Calculated properties

PBEsol run on Pt10InPb (#47) finished: lowest optical-branch frequency at the BZ center (negative for an imaginary mode) = 38.20 cm⁻¹
PET-OMat-S (machine-learned potential) run on VCu5 (Cmmm) finished: lowest optical-branch frequency at the BZ center (negative for an imaginary mode) = 144.1 cm⁻¹